Computed values

1. IrCoSi2 in Pmn21, #31: r2SCAN density of states within about 0.2 eV of the Fermi energy 0.344 states/eV per atom
2. Ta2Nb2CN in Pm, #6, fixed Ta2V2CN cell: SCAN density of states within about 0.2 eV of the Fermi energy 0.341 states/eV per atom